First-principles data

Calculations on a sheet of MoO3 (-2% biaxial strain in its plane) with r²SCAN (remark: doubtful) yield an average in-plane stress σ_2D (+ tensile, − compressive) of -3.812 N/m. Calculations on a sheet of Hf3TiSSe7 (+4% biaxial strain in its plane) with PBEsol yield an average in-plane stress σ_2D (+ tensile, − compressive) of 2.932 N/m. Calculations on a 2D sheet of HfZrS4 (isotropic in-plane strain of +3%) with PBEsol yield an average in-plane stress σ_2D (+ tensile, − compressive) of 2.534 N/m. With r²SCAN, we obtain for a 2D sheet of HfPtS2Se2 (isotropic in-plane strain of +3.2%) an average in-plane stress σ_2D (+ tensile, − compressive) of 2.375 N/m. Calculations on a 2D sheet of WTeSe (isotropic in-plane strain of +2.25%) with PBEsol yield an average in-plane stress σ_2D (+ tensile, − compressive) of 2.700 N/m. Calculations on a 2D sheet of HfSTe (isotropic in-plane strain of -0.5%) with r²SCAN yield an average in-plane stress σ_2D (+ tensile, − compressive) of -0.416 N/m. Calculations on a 2D sheet of WMoSe4 (isotropic in-plane strain of +4.5%) with LDA yield an average in-plane stress σ_2D (+ tensile, − compressive) of 5.761 N/m. With PBEsol, we obtain for a 2D sheet of HfSeO (isotropic in-plane strain of +1%) an average in-plane stress σ_2D (+ tensile, − compressive) of 1.534 N/m. Calculations on a sheet of PbO (+1% biaxial strain in its plane) with LDA (remark: doubtful) yield an average in-plane stress σ_2D (+ tensile, − compressive) of 0.616 N/m. With PBE+D3, we obtain for a 2D sheet of As (isotropic in-plane strain of +2%) an average in-plane stress σ_2D (+ tensile, − compressive) of 1.196 N/m. With PBEsol, we obtain for a 2D sheet of WMoO6 (isotropic in-plane strain of -1.6%) an average in-plane stress σ_2D (+ tensile, − compressive) of -4.941 N/m. Calculations on a sheet of ZrTiSe2Te2 (+3% biaxial strain in its plane) with PBE yield an average in-plane stress σ_2D (+ tensile, − compressive) of 1.837 N/m. With optB88-vdW, we obtain for a 2D sheet of InS (isotropic in-plane strain of +2.4%) an average in-plane stress σ_2D (+ tensile, − compressive) of 1.627 N/m. With LDA, we obtain for a 2D sheet of GeSnSe4 (isotropic in-plane strain of +2.4%) an average in-plane stress σ_2D (+ tensile, − compressive) of 2.037 N/m. With LAK, we obtain for a 2D sheet of GeSSe (isotropic in-plane strain of -1.5%) an average in-plane stress σ_2D (+ tensile, − compressive) of -1.846 N/m. With RPBE, we obtain for a 2D sheet of ZrTiSe4 (isotropic in-plane strain of +2%) an average in-plane stress σ_2D (+ tensile, − compressive) of 1.365 N/m.